1. an O vacancy with added S near the interface of amorphous HfO2 on amorphous InGa3Zn2O8, 0.2 Å into the amorphous HfO2 from interface 1: TASK (remark: one site in one model; a metastable level in HSE06; the glass itself may hold the carrier; the passivant doesn't stay bonded at the defect; includes a wider rearrangement of the stack; an unsure charge correction; the same calculation in HSE06 missed its lab check) trap energy E_T − E_V for the +6/+5 transition, with respect to the a-InGa3Zn2O8 valence band 2.05 eV
2. substitutional C on an O site with added H near the amorphous Al2O3/amorphous InGa3Zn2O8 interface, 5.9 angstroms inside the InGa3Zn2O8 (amorphous) from interface 1: HSE06 (remark: one site in one model; a metastable level; the glass itself may hold the carrier; this method missed its lab check) trap energy E_T − E_V for the +2/+1 transition, with respect to the a-InGa3Zn2O8 valence band 2.37 eV